First-principles data

Task: estimate the r2SCAN+rVV10 on rev-vdW-DF2 geometries result for an ordered monolayer of the thiol C12H26S (R-SH → RS* + ½ H2, R = dodecyl) on adsorbate-free ZrN(100) (remark: not checked against measurements; a small difference, which magnifies errors).
Answer: grafting energy per additional molecule between grafting densities of 3.18 and 3.82 nm⁻² (negative = favourable) -3.4 eV and grafting energy per additional molecule between grafting densities of 3.82 and 4.77 nm⁻² (negative = favourable) -2.4 eV

Task: estimate the r2SCAN+rVV10 on rev-vdW-DF2 geometries result for an ordered monolayer of the carboxylic acid C5H10O2 (R-COOH → RCOO* + H*, R = butyl, H* on a surface anion) on bare AlN(10-10) (remark: not checked against measurements; a small difference, which magnifies errors).
Answer: grafting energy per additional molecule between grafting densities of 2.59 and 3.24 nm⁻² (negative = favourable) -5.1 eV and grafting energy per additional molecule between grafting densities of 3.24 and 4.32 nm⁻² (negative = favourable) -2.6 eV

Q: What does rev-vdW-DF2 give for an ordered monolayer of the phosphonic acid C11H25O3P (R-PO(OH)2 → RPO3H* + H*, R = undecyl, H* on a surface anion) on pristine (110) surface of rutile TiO2 (remark: not checked against measurements; sensitive to the slab's thickness; a small difference, which magnifies errors; at one density or more, not every molecule is bonded to the surface; at one density or more, protons moved, so the layer isn't quite the equation's product)?
A: The grafting energy per additional molecule between grafting densities of 3.49 and 5.23 nm⁻² (negative = favourable) is -1.7 eV.

Task: estimate the rev-vdW-DF2 result for an ordered monolayer of the sulfonic acid C12H26O3S (R-SO3H → RSO3* + ½ H2, R = dodecyl) on adsorbate-free NiAl(110) (remark: not checked against measurements; a small difference, which magnifies errors).
Answer: grafting energy per additional molecule between grafting densities of 3.46 and 4.33 nm⁻² (negative = favourable) -2.8 eV